First-principles data

[PBEsol] MgCd3Pt6Si2 in R3m (remark: doubtful: the average over energy may be far from the value at the Fermi level itself, and can even change the other way): electronic density of states near the Fermi level (within about 0.4 eV) = 0.266 states/eV per atom
[PBEsol] Ge3Ni2Zr in #139, (101) surface, t_film = 7.7 Å: electronic density of states near the Fermi level (within about 0.2 eV) = 0.668 states/eV per atom
[vdW-DF3-opt1] Ni2Se3 in #167, (0001) surface, t_film = 13.0 Å: γ_surf = 0.4 J/m2
[HSE06] Al9Mg5 in #166, lead dopant on an aluminum site (site 1 of 3), 1 out of 36: energy of substitution = 0.6 eV
[WC] Al8YZr3 in #156 (remark: doubtful: it includes the strain energy of another functional's geometry): ΔEf = -0.5 eV/atom
[GAM] Br3CsCu in #139, neutral bromine vacancy defect (site 2 of 2), 30-atom simulation cell, with respect to the elemental phases (remark: doubtful: it includes the strain energy of another functional's geometry): energy of formation = 0.3 eV
[r2SCAN] Ge2IrLaSi in #107, neutral silicon-on-germanium antisite, periodic cell with 25 atoms: electronic density of states near the Fermi level (within about 0.4 eV) = 0.303 states/eV per atom
[r2SCAN+D3(BJ)] Bi2Ti2O7 in C2/m (remark: doubtful: it relaxed to a cell whose proportions differ from the given one's by over 8%): me* = 0.93 m_e
[LDA] In5Ti2Zr in #139, (100) surface, t_film = 4.3 Å (remark: doubtful: it includes the strain energy of another functional's geometry): γ_surf = 1.4 J/m2
[rev-vdW-DF2] ordered PbSnTe0.5Se1.5 in #8: hole effective mass (harmonic mean over directions) = 0.170 m_e
[PBEsol] B2FeNi in #11, (010) surface, t_film = 6.0 Å: net magnetization = 0.1 μ_B/atom
[HSE06] IrSi3Th in #107: electronic density of states near the Fermi level (within about 0.2 eV) = 0.291 states/eV per atom
[r2SCAN] AgIrRu6 in #123, palladium dopant on a silver site, 1 out of 4: electronic density of states near the Fermi level (within about 0.4 eV) = 1.111 states/eV per atom
[r2SCAN] AlAsGa3N3 in #6, neutral arsenic interstitial, 32-atom simulation cell, with respect to the elemental phases: energy of formation = 4.2 eV
[vdW-DF-C09] LiScIrSb in F-43m: me* = 0.47 m_e
[HSE06] Pb3Sn2Se2Te3 in R3m, (11-20) surface, 8.8 Å film: mean nearest-neighbour distance = 2.896 Å, slab thickness d between the centres of the outermost atoms = 6.950 Å, shortest nearest-neighbor distance = 2.762 Å
[PBEsol] Ga3In2N6Sc in #8, neutral nitrogen vacancy defect (site 1 of 6), 36-atom simulation cell, with respect to the elemental phases: energy of formation = 2.3 eV
[PBEsol] ZnInPS in R3m, (11-20) surface, 16.0 Å film: CBM depth below vacuum = 4.1 eV
[r2SCAN] Ba3NiO4 in #167, rubidium dopant on a barium site, 1 out of 12: theoretical largest gap near EF = 0.830 eV, theoretical HOMO-LUMO energy gap ΔEHL = 0.000 eV
[HSE06] Au3Ca2In2Pd in #156: electronic density of states near the Fermi level (within about 0.4 eV) = 0.377 states/eV per atom
[r2SCAN] CTe2Y4 in #12 (remark: doubtful: the average over energy may be far from the value at the Fermi level itself, and can even change the other way): electronic density of states near the Fermi level (within about 0.2 eV) = 0.522 states/eV per atom
[HISS] LiRbTe in #129, barium dopant on a rubidium site, 1 out of 16 (remark: doubtful): total spin magnetic moment of the cell = 1 Bohr magnetons
[PBEsol] AlNb2Ru3 in #123, (110) surface, t_film = 4.4 Å: electronic density of states near the Fermi level (within about 0.2 eV) = 0.839 states/eV per atom
[r2SCAN] AuBiIn4Ni6 in #187, tin dopant on an indium site (site 2 of 3), 1 out of 12: electronic density of states near the Fermi level (within about 0.4 eV) = 0.519 states/eV per atom